crystal	case	method	remark	result
CH3CH2OH adsorbed on Mo(110) precovered with 10.7 F per nm²	1.12 nm² cell	RPBE//rev-vdW-DF2	the same calculation in rev-vdW-DF2 missed its lab check on clean surfaces; the layer has a lower arrangement that the search missed	binding energy to the surface (negative if bound) -0.46 eV; ΔE<sub>ads</sub> relative to the clean surface (positive = weaker adsorption) -0.32 eV
gaseous Re(O)H⁻	anion of: hydridooxorhenium	ωB97M-V//ωB97X-D3(BJ)	-	GS spin multiplicity 4